Computed values

| compound | space group | case | functional | result |
|---|---|---|---|---|
| SrSnS2 | P21/m | (100) surface, 8.4 Å film | HSE06 | average nearest-neighbour interatomic distance 2.689 angstrom; z_max − z_min of the slab's atomic positions 8.317 angstrom; minimum nearest-neighbour distance 2.521 angstrom |
| NbPtSi | Pnma | (010) surface, 7.6 Å film | HSE06 | DOS within ~0.2 eV of E_F 0.646 states/eV per atom |